Computed values

According to r2SCAN meta-GGA, RuMo2Se4 (P1) has a closest Ru–Se contact distance of 2.46 Å and a closest Mo–Se contact distance of 2.52 Å.
At the r2SCAN meta-GGA level, ZrFe4Zn (F-43m) shows a closest Fe–Fe contact distance of 2.44 Å, a closest Zr–Fe contact distance of 2.86 Å and a closest Fe–Zn contact distance of 2.87 Å.
According to r2SCAN meta-GGA, trigonal barium rhodium iridium oxide (BaRhIrO₆) (P312, No. 149) has a closest Ir–O contact distance of 1.93 Å, a closest Rh–O contact distance of 1.96 Å and a closest Ba–O contact distance of 2.69 Å.
According to r2SCAN+rVV10, cubic barium manganese antimonide (BaMn₄Sb₁₂) (Im3̄, No. 204) has a closest Mn–Sb contact distance of 2.73 Å and a closest Ba–Sb contact distance of 3.61 Å.
At the r2SCAN meta-GGA level, tetragonal intermetallic VWFe (P4/nmm, No. 129) shows a closest V–Fe contact distance of 2.56 Å and a closest V–W contact distance of 2.66 Å.
At the r2SCAN meta-GGA level, monoclinic ytterbium magnesium rhenium oxide (Yb₂MgReO₆) (P2₁/c, No. 14) shows a closest Re–O contact distance of 1.98 Å, a closest Mg–O contact distance of 2.06 Å and a closest Yb–O contact distance of 2.25 Å.
At the r2SCAN meta-GGA level, rhombohedral Cd₃IO₆ (R3̄, No. 148) shows a closest I–O contact distance of 1.90 Å and a closest Cd–O contact distance of 2.19 Å.
According to r2SCAN+rVV10, monoclinic lutetium tribromide (LuBr₃) (C2/m, No. 12) has a closest Lu–Br contact distance of 2.74 Å.